Compound & Symmetry & System & Theory & Remark & Result & observed \\
\hline
gadolinium aluminate & P63/mmc & - & r2SCAN meta-GGA & - & D_calc 6.33 g/cc; formation energy ΔEcp relative to the most competing phases 159 meV per atom; cohesion energy 6.64 eV/atom & GdAlO3 (perovskite, Pnma): density = 7.44 g/cm³ \\
BN & F-43m & (110) surface & r²SCAN+rVV10 & - & ionization energy 6.95 eV & - \\
Bi4Mo14Cs & P4/mmm & - & r2SCAN meta-GGA & - & total magnetic moment per atom 0.00 Bohr magnetons per atom & - \\
Ba2Na2RbH4Br2F & I4/mmm & - & r2SCAN meta-GGA & - & formation energy from the elements -1.40 eV/atom & - \\
Sb2SiTe4 & R-3m & (0001) surface & r²SCAN+rVV10 & - & surface energy γ 0.16 J m⁻² & - \\
CsCu6O8 & Cmmm & - & r2SCAN meta-GGA & - & formation energy from the elements -0.81 eV/atom & - \\
AlHgMgCuTe4 & I-4 & - & r2SCAN meta-GGA & - & total magnetic moment per atom 0.00 Bohr magnetons per atom & - \\
NpB2C & R-3m & - & r2SCAN meta-GGA & - & D_calc 9.88 g/cc; formation energy ΔEcp relative to the most competing phases -18 meV per atom; cohesion energy 6.60 eV/atom; density of states at the Fermi energy 0.33 per eV per atom & - \\
Hf5Sc5C2N8(01-120) & R-3m & - & the study of adsorption in HSE06 (starting from r²SCAN's structures) & - & adsorption energy E_ads of H at the HSE06 level -0.31 eV & - \\
B2TeF6 & P41 & - & r²SCAN+rVV10 & - & formation energy from the elements -2.63 eV/atom & - \\
ScGaAl2N4 & Cmc21 & C on N's site & r²SCAN, against HSE06's band edges & - & donor transition level below the conduction band minimum 3.81 eV; energy of the defect's acceptor level (E_VBM = 0) 1.67 eV; depth of the defect's deepest level from the nearer band edge 1.67 eV; photon energy at the acceptor emission maximum 2.35 eV; classical barrier for nonradiative carrier capture 2.07 eV & - \\
PtZnSi & F-43m & - & r2SCAN meta-GGA & - & D_calc 9.80 g/cc; formation energy ΔEcp relative to the most competing phases 59 meV per atom; cohesion energy 4.40 eV/atom; density of states at the Fermi energy 0.37 per eV per atom & - \\
HfScGe & I4/mmm & - & r2SCAN meta-GGA & - & formation energy from the elements -0.67 eV/atom & - \\
NiP & Pbca & (010) surface, no spin & r2SCAN meta-GGA & - & surface energy γ 0.95 J m⁻² & - \\
In4S3 & Pnnm & start: r²SCAN & G0W0 from r²SCAN & - & minimum direct G0W0 band gap (r2SCAN starting point) 1.34 eV; energy difference between the lowest direct and fundamental quasiparticle gaps (G₀W₀, r²SCAN starting point) 0.00 eV & - \\
Ga2Au2Co5 & I4/mmm & - & r2SCAN meta-GGA & - & volume per atom 13.1 A^3/atom & - \\
In4MgON4 & Imm2 & - & r²SCAN+rVV10 & - & formation energy from the elements -0.64 eV/atom & - \\
OsRu3GeSi3 & P21 & - & r2SCAN meta-GGA & - & modulus of rigidity 103 GPa; E-modulus 267 GPa & - \\
Zn7Mg6TlTe7Se7(10-14) & R3 & - & r2SCAN meta-GGA & may be polar & surface energy γ 0.47 J m⁻² & - \\
ScLiS2 & R-3m & - & r2SCAN meta-GGA & - & B0 59 GPa & - \\
InGaS2 & C2/c & - & HSE06 hybrid DFT & - & calculated band gap 1.98 eV & - \\
Sc2TeS2(013) & Fddd & - & r2SCAN meta-GGA & - & ionization energy 5.40 eV & - \\
AuCu2O4 & C2/c & - & r²SCAN+U+rVV10 & - & D_calc 8.46 g/cc & - \\
Sr12PdSn5O24 & P-1 & (120) surface & r2SCAN meta-GGA & - & surface energy γ 1.11 J m⁻² & - \\